1. In4GaAs2Sb3(100) surface (Imm2), 4.4 Å film: HSE06 IP 5.20 eV
2. Ta2AgF12 (P-1), two-dimensional structure, 2 layers: SOGGA work function φ 8.49 eV
3. Zr2IrNi3Si4 (P-4m2), neutral interstitial H, 40-atom cell, from the pure elements: SevenNet-0 (machine-learned potential) ΔEf 0.67 eV
4. Sc3InGaN5 (R3m), In-site Ge, 1 in 4: HSE06 (remark: doubtful: it includes the strain energy of another functional's geometry) substitutional energy 0.61 eV
5. Cr3Fe (R-3m): PBEsol+DMFT calculated band gap Eg 0.00 eV
6. ScPtIn2 (C2/m): r2SCAN DOS within ~0.4 eV of EF 0.506 states/eV per atom
7. ZnIn2 (Fm-3m), neutral Zn antisite on the In site, 24-atom cell: r2SCAN+rVV10 (remark: doubtful) DOS within ~0.4 eV of EF 0.322 states/eV per atom
8. CsSr2O6I (R3): PBEsol (remark: doubtful: two programs disagree under PBEsol) conduction-band effective mass 0.63 m_e
9. Sc3GeS2, film with its surfaces parallel to the (001) planes, about 11 Å thick ({110} on the underlying cubic axes), with Ga for the outermost Sc: HSE12s work function φ 4.89 eV
10. LaMnAl3 (Pm-3m): MN12-L calculated band gap Eg 0.00 eV
11. Ta3Al2 (P4/mbm): PET-OMAD-S (machine-learned potential) average volume per atom 16.6 Å³ per atom
12. ilmenite-type CuVO3 (R-3), vanadium-site Cd, 1 in 8: r2SCAN net magnetic moment of the simulation cell (spin only) 3 μB, maximum site-projected spin moment 0.483 μB
13. Ta4Mo3 (I4/mmm), neutral missing Ta atom (8-fold site), 35-atom cell, Mo-rich: PBEsol ΔEf 4.65 eV
14. KNa2Au3P2 (R-3m): HSE06 orientationally averaged effective hole mass (harmonic average) 0.292 m_e
15. Mg14InGa (P4/mmm): r2SCAN+SOC (remark: doubtful) DOS within ~0.4 eV of EF 0.347 states/eV per atom
16. YInBi2, film with its surfaces parallel to the (110) planes, about 9 Å thick: LDA (remark: doubtful) DOS within ~0.2 eV of EF 0.491 states/eV per atom
17. BaAg2Te2(010) surface (Pnma), 4.6 Å film: PBEsol IP 4.57 eV
18. CsCl-type CsH (Pm-3m), (110) surface, 13.1 Å film: vdW-DF-C09 IP 2.56 eV
19. LaAuOS (Cmme), neutral missing O atom, 32-atom cell, from the pure elements: MS0 (remark: doubtful: it includes the strain energy of another functional's geometry) ΔEf 6.61 eV
20. B-vanadium pentoxide (C2/c), vanadium-site Pt, 25% Pt: r2SCAN+D3(BJ)-ATM net magnetic moment of the simulation cell (spin only) 1 μB, maximum site-projected spin moment 0.356 μB
21. stillwellite-type strontium borophosphate, neutral missing O atom (next to 2 B), 24-atom cell, from the pure elements: r2SCAN ΔEf 6.49 eV
22. TaNb3AsP3 (Cm): HSE06 DOS within ~0.4 eV of EF 0.145 states/eV per atom
23. CdHg2Zn2Te5 (I-4m2): HSE06 lattice constant a 4.514 Å, unit-cell parameter c 32.10 Å, mass density 6.511 g cm⁻³, mean nearest-neighbor separation 2.742 Å, separation of the closest pair of atoms 2.687 Å
24. Fe7GaAl4(10-10) surface (P-3m1), 7.0 Å film: PBEsol (remark: doubtful: the cells may differ in a second way, such as a distortion that only some of them made, so their differences needn't come from the stated change) DOS within ~0.2 eV of EF 0.798 states/eV per atom, spin polarisation of the electronic states near the Fermi level -41.66 %, maximum site-projected spin moment 2.525 μB